Simulation summary

HSE run on ZnCdIn2Ga2Se4Te4 in C2 finished: mean Cd–neighbor distance (4 nearest neighbors) = 2.741 angstrom, mean Zn–neighbor distance (4 nearest neighbors) = 2.601 angstrom
HSE run on Cd6S2SeTe3 in Cm finished: mean Cd–neighbor distance (4 nearest neighbors) = 2.718 angstrom
HSE run on Cu4CaCdSi2Te8 in Amm2 finished: mean Cd–neighbor distance (4 nearest neighbors) = 2.894 angstrom
HSE run on Cd3HgMg4S2Se6 in Cm finished: mean Cd–neighbor distance (4 nearest neighbors) = 2.611 angstrom, mean Hg–neighbor distance (4 nearest neighbors) = 2.654 angstrom
r²SCAN run on Rb2Na2Mg3CdBi4 in Fmm2 finished: mean Cd–neighbor distance (4 nearest neighbors) = 3.036 angstrom
GGA-PBEsol run on ZnCdHg2Te4 in Cm finished: mean Cd–neighbor distance (4 nearest neighbors) = 2.825 angstrom, mean Zn–neighbor distance (4 nearest neighbors) = 2.669 angstrom
r²SCAN run on SrMgCdSbBi in Cm finished: mean Cd–neighbor distance (4 nearest neighbors) = 2.932 angstrom
HSE run on MgCd3ZnS3Se2 in Cm finished: mean Cd–neighbor distance (4 nearest neighbors) = 2.580 angstrom, mean Mg–neighbor distance (4 nearest neighbors) = 2.533 angstrom
r²SCAN run on Zn2CdO3 in Cmc21 finished: mean Cd–neighbor distance (4 nearest neighbors) = 2.208 angstrom
r²SCAN run on MgCd4BeS3Te3 in Cm finished: mean Cd–neighbor distance (4 nearest neighbors) = 2.692 angstrom, mean Mg–neighbor distance (4 nearest neighbors) = 2.629 angstrom